First-principles data

Task: estimate the EAM (force field) result for Al2Ti2W [C2/m] (remark: doubtful: it relaxed to a cell whose proportions differ from the given one's by over 8%).
Answer: minimum optical phonon frequency ω_min at the Γ point (imaginary modes negative) 79.35 cm-1